{"compound": "Au7 Cu11 Si2 (0 0 1) surface", "space_group": "Cm", "system": "slab: large", "method": "the study of adsorption in BEEF-vdW (on RPBE's structures)", "BEEF-vdW error estimate for E_ads(H) [eV]": 0.13, "BEEF-vdW error estimate for E_ads(O) [eV]": 0.28, "BEEF-vdW error estimate for the adsorption energy of hydrogen relative to that of oxygen [eV]": 0.20}
{"compound": "Ni1 Si1 V1 (2 1 0) surface", "space_group": "Pnma", "system": "slab: large", "method": "the study of adsorption in BEEF-vdW (on RPBE's structures)", "BEEF-vdW error estimate for E_ads(H) [eV]": 0.07, "BEEF-vdW error estimate for E_ads(N) [eV]": 0.24, "BEEF-vdW error estimate for the adsorption energy of hydrogen relative to that of nitrogen [eV]": 0.20}
{"compound": "Ti2GaAl4Ge", "space_group": "Cmmm", "system": "(011) surface, slab: large", "method": "the study of adsorption in BEEF-vdW (on RPBE's structures)", "BEEF-vdW error estimate for E_ads(H) [eV]": 0.07, "BEEF-vdW error estimate for E_ads(N) [eV]": 0.37, "BEEF-vdW error estimate for the adsorption energy of hydrogen relative to that of nitrogen [eV]": 0.33}
{"compound": "C1 N1 Ti2 (0 0 1) surface", "space_group": "P4/nmm", "system": "slab: large", "method": "the study of adsorption in BEEF-vdW (on RPBE's structures)", "BEEF-vdW error estimate for E_ads(H) [eV]": 0.14}
{"compound": "Cr8Se13", "space_group": "C2/m", "system": "(100) surface, slab: large", "method": "the study of adsorption in BEEF-vdW (on RPBE's structures)", "BEEF-vdW error estimate for E_ads(H) [eV]": 0.10, "Bayesian error estimate for the OH adsorption energy (BEEF-vdW) [eV]": 0.12, "standard deviation of E_ads(H) − E_ads(OH) over the BEEF-vdW ensemble [eV]": 0.10}
{"compound": "B1 In2 Pd6 (1 1 1) surface", "space_group": "Fm-3m", "system": "slab: large", "method": "the study of adsorption in BEEF-vdW (on RPBE's structures)", "BEEF-vdW error estimate for E_ads(H) [eV]": 0.10, "BEEF-vdW error estimate for E_ads(S) [eV]": 0.17, "BEEF-vdW error estimate for the adsorption energy of hydrogen relative to that of sulfur [eV]": 0.12}
{"compound": "Hf1 Si4 Ti3 (2 1 0) surface", "space_group": "Pm", "system": "slab: large", "method": "the study of adsorption in BEEF-vdW (on RPBE's structures)", "BEEF-vdW error estimate for E_ads(H) [eV]": 0.07}
{"compound": "As2 In1 La2 Sb1 Sm1 (0 0 1) surface", "space_group": "P4/nmm", "system": "slab: large", "method": "the study of adsorption in BEEF-vdW (on RPBE's structures)", "BEEF-vdW error estimate for E_ads(H) [eV]": 0.09, "Bayesian error estimate for the CO adsorption energy (BEEF-vdW) [eV]": 0.16, "standard deviation of E_ads(H) − E_ads(CO) over the BEEF-vdW ensemble [eV]": 0.14}
{"compound": "Hf5 S8 (01-12) surface", "space_group": "R-3m", "system": "slab: large", "method": "the study of adsorption in BEEF-vdW (on RPBE's structures)", "BEEF-vdW error estimate for E_ads(H) [eV]": 0.15}
{"compound": "Ag1 Ca1 In1 Tl1 (0 0 1) surface", "space_group": "Pmma", "method": "the study of adsorption in BEEF-vdW (on RPBE's structures)", "BEEF-vdW error estimate for E_ads(H) [eV]": 0.07, "Bayesian error estimate for the CO adsorption energy (BEEF-vdW) [eV]": 0.17, "standard deviation of E_ads(H) − E_ads(CO) over the BEEF-vdW ensemble [eV]": 0.12}
{"compound": "C4 O2 Ti5 (0 0 1) surface", "space_group": "C2/m", "method": "the study of adsorption in BEEF-vdW (on RPBE's structures)", "BEEF-vdW error estimate for E_ads(H) [eV]": 0.11}
{"compound": "LaNiGe3", "space_group": "I4mm", "system": "(100) surface", "method": "the study of adsorption in BEEF-vdW (on RPBE's structures)", "BEEF-vdW error estimate for E_ads(H) [eV]": 0.07, "Bayesian error estimate for the CH3 adsorption energy (BEEF-vdW) [eV]": 0.14, "standard deviation of E_ads(H) − E_ads(CH3) over the BEEF-vdW ensemble [eV]": 0.10}
{"compound": "Bi2 Ir1 Pd7 Sb6 (10-10) surface", "space_group": "P-3m1", "method": "the study of adsorption in BEEF-vdW (on RPBE's structures)", "BEEF-vdW error estimate for E_ads(H) [eV]": 0.10, "BEEF-vdW error estimate for E_ads(S) [eV]": 0.14, "BEEF-vdW error estimate for the adsorption energy of hydrogen relative to that of sulfur [eV]": 0.11}
{"compound": "Ti2CO", "space_group": "R-3m", "system": "(10-14) surface, slab: large", "method": "the study of adsorption in BEEF-vdW (on RPBE's structures)", "BEEF-vdW error estimate for E_ads(H) [eV]": 0.20}
{"compound": "Ni3 Re1 Te8 (0001) surface", "space_group": "P-3m1", "system": "slab: large", "method": "the study of adsorption in BEEF-vdW (on RPBE's structures)", "BEEF-vdW error estimate for E_ads(H) [eV]": 0.17, "BEEF-vdW error estimate for E_ads(S) [eV]": 0.25, "BEEF-vdW error estimate for the adsorption energy of hydrogen relative to that of sulfur [eV]": 0.11}
{"compound": "C1 Ta2 Zr1 (1 0 0) surface", "space_group": "Cmmm", "method": "the study of adsorption in BEEF-vdW (on RPBE's structures)", "BEEF-vdW error estimate for E_ads(H) [eV]": 0.09}
{"compound": "Pd7 Te3 (1 1 -2) surface", "space_group": "C2/m", "method": "the study of adsorption in BEEF-vdW (on RPBE's structures)", "BEEF-vdW error estimate for E_ads(H) [eV]": 0.12, "BEEF-vdW error estimate for E_ads(O) [eV]": 0.27, "BEEF-vdW error estimate for the adsorption energy of hydrogen relative to that of oxygen [eV]": 0.21}
{"compound": "As1 Pd5 Y1 (0 0 1) surface", "space_group": "P4/mmm", "system": "slab: large", "method": "the study of adsorption in BEEF-vdW (on RPBE's structures)", "BEEF-vdW error estimate for E_ads(H) [eV]": 0.10, "BEEF-vdW error estimate for E_ads(O) [eV]": 0.13, "BEEF-vdW error estimate for the adsorption energy of hydrogen relative to that of oxygen [eV]": 0.16}
{"compound": "C38-type manganese aluminum germanide (0 0 1) surface", "system": "slab: large", "method": "the study of adsorption in BEEF-vdW (on RPBE's structures)", "BEEF-vdW error estimate for E_ads(H) [eV]": 0.12, "BEEF-vdW error estimate for E_ads(S) [eV]": 0.16, "BEEF-vdW error estimate for the adsorption energy of hydrogen relative to that of sulfur [eV]": 0.18}
{"compound": "Ti3C2O2", "space_group": "R-3m", "system": "(0001) surface, slab: large", "method": "the study of adsorption in BEEF-vdW (on RPBE's structures)", "BEEF-vdW error estimate for E_ads(H) [eV]": 0.16}
{"compound": "Pd2B", "space_group": "Pa-3", "system": "(210) surface, slab: large", "method": "the study of adsorption in BEEF-vdW (on RPBE's structures)", "BEEF-vdW error estimate for E_ads(H) [eV]": 0.11, "BEEF-vdW error estimate for E_ads(S) [eV]": 0.21, "BEEF-vdW error estimate for the adsorption energy of hydrogen relative to that of sulfur [eV]": 0.20}
{"compound": "Ge1 Si2 Ti3 (1 1 3) surface", "space_group": "Cmcm", "system": "slab: large", "method": "the study of adsorption in BEEF-vdW (on RPBE's structures)", "BEEF-vdW error estimate for E_ads(H) [eV]": 0.07, "BEEF-vdW error estimate for E_ads(N) [eV]": 0.28, "BEEF-vdW error estimate for the adsorption energy of hydrogen relative to that of nitrogen [eV]": 0.25}
{"compound": "Fe1 Ga1 Mn4 (0 0 1) surface", "space_group": "C2/m", "method": "the study of adsorption in BEEF-vdW (on RPBE's structures)", "BEEF-vdW error estimate for E_ads(H) [eV]": 0.07, "BEEF-vdW error estimate for E_ads(N) [eV]": 0.29, "BEEF-vdW error estimate for the adsorption energy of hydrogen relative to that of nitrogen [eV]": 0.24}